| compound | space group | case | functional | remark | result |
|---|---|---|---|---|---|
| cubic strontium titanate | No. 221 | K in an interstitial position (K_i) | r2SCAN with HSE06 band edges + a hydrogenic model with r2SCAN's band mass | a lower state may be missing; the host's gap is unsure | ε(+/0) − Ev 3.33 eV; Ec − ε(+/0) 0.00 eV |
| zinc-blende Ge0.5Si0.5 | - | cerium substitutional on germanium | DD-RSH-CAM | a charge may not be stable; not converged with the cell's size; less sure for a partly filled d or f shell; not checked against measurements | ε(+/0) − Ev 0.32 eV; Ec − ε(+/0) 0.69 eV; ε(0/-) − Ev 0.36 eV; Ec − ε(0/-) 0.64 eV |